With DFT (r2SCAN), we obtain for hexagonal cobalt(II) selenide a frequency of the strongest Raman-active phonon of 157 cm^-1.

Calculations on BiTa7O19 (P6_322, #182) with DFT (r2SCAN) yield a frequency of the strongest Raman-active phonon of 62 cm^-1, a percent area of the most intense Raman band of 20, a Raman efficiency (strongest line) of 420 ×10⁻⁹ per cm per sr, a combined scattering efficiency of all Raman-active modes of 2100 ×10⁻⁹ per cm per sr and an average ion-clamped dielectric constant of 5.45.